Computed values

HISS gives an O vacancy with added H near the interface of amorphous HfO2 on amorphous InGaZn4O7 (0.6 Å into the amorphous InGaZn4O7 from interface 1) (remark: one site in one model; the defect moves or rebonds away from this site; a lower state of another sort isn't counted; a lower structure may be missing; the passivant doesn't stay bonded at the defect; a nearby site is lower; includes a wider rearrangement of the stack; its depth differs with its charge; not checked against measurements) a binding energy of H relative to a free H atom (positive if bound), Fermi level at the CBM of amorphous InGaZn4O7 of 3.32 eV.